CsRb3Sc4S8 [R3m] was studied in HISS (remark: doubtful: it includes the strain energy of another functional's geometry), where its CsScS2–RbScS2 mixing energy (R3m endmembers as reference) equals 4.112 meV atom⁻¹.